{"formula": "Si(100)-(2×1):F with F–Si–Si–F dimers", "case": "surface F atom (bonded to Si, and to Al of the adsorbate; level with the adsorbate-free surface's top heavy atom) beside reacted AlMe2Cl (split into CH3AlClF (with F from the slab, on F) and CH3 (on Si)), adsorbate coverage of 0.85 per nm²", "xc": "r2SCAN ΔSCF on r2SCAN+rVV10 geometries", "remark": "its lab check passed, but had no case like this; other products may be lower", "E_B(F 1s) (adsorbate-free surface E_vac = 0, calibrated to one experimental line) [eV]": 693.36}
{"formula": "β-Si3N4(0001) (6.0 NH2/nm², 6.0 NH/nm²)", "case": "F atom (in F5W; bonded to W; F-W 1.92 Å) of the adsorbed product of the step N-H* + WF6 → N-WF5* + HF, adsorbate coverage of 0.67 per nm²", "xc": "PBEsol ΔSCF on r2SCAN+rVV10 geometries", "remark": "its lab check passed, but had no case like this; the product may have lower forms; less sure, as electrons probably drifted into a level that the hole pulls down", "E_B(F 1s) (adsorbate-free surface E_vac = 0, calibrated to one experimental line) [eV]": 687.30}
{"formula": "F-terminated amorphous Al2O3 (7.2 F nm⁻²)", "case": "F atom (bonded to W, and to Al of the surface; one of 3 alike) of intact adsorbed WF6, adsorbate coverage of 0.90 per nm²", "xc": "PBEsol ΔSCF on r2SCAN+rVV10 geometries", "remark": "its lab check passed, but had no case like this; one small patch, and a learned potential made the glass; the surface is metastable, as it has a lower form; a bond of the surface opens", "E_B(F 1s) (adsorbate-free surface E_vac = 0, calibrated to one experimental line) [eV]": 692.53}
{"formula": "dehydrated amorphous SiO2 with strained, exposed Si sites and 1.4 free OH/nm²", "case": "F atom (in C4F6; bonded to C; F-C 1.36 Å; one of 4 alike) of reacted hexafluorobutadiene (inserted into a surface Si-O bond), adsorbate coverage of 0.69 per nm²", "xc": "PBEsol ΔSCF on r2SCAN+rVV10 geometries", "remark": "its lab check passed, but had no case like this; one small patch, and a learned potential made the glass; the surface is metastable, as it has a lower form; other products may be lower", "E_B(F 1s) (adsorbate-free surface E_vac = 0, calibrated to one experimental line) [eV]": 693.09}
{"formula": "hydroxylated monoclinic HfO2(-111), with 2.3 terminal OH and 2.3 bridging OH per nm²", "case": "F atom (bonded to C; one of 5 alike) of intact adsorbed hexafluoroacetylacetone (enol), coverage 0.76 per nm²", "xc": "HSE06 ΔSCF on r2SCAN+rVV10 geometries", "remark": "its lab check passed, but had no case like this; at best metastable, as a reacted form is lower; a bond of the surface opens", "E_B(F 1s) (adsorbate-free surface E_vac = 0, calibrated to one experimental line) [eV]": 693.59}
{"formula": "bare Ru(0001)", "case": "F atom (bonded to 3 Ru of the surface; one of 2 alike) of reacted NF3 (split into N (on Ru) and 3 × F (on Ru)), coverage 0.99 per nm²", "xc": "PBEsol ΔSCF on r2SCAN+rVV10 geometries", "remark": "its lab check passed, but had no case like this; other products may be lower", "F 1s binding energy (referenced to the Fermi level, calibrated to one measured line) [eV]": 683.28}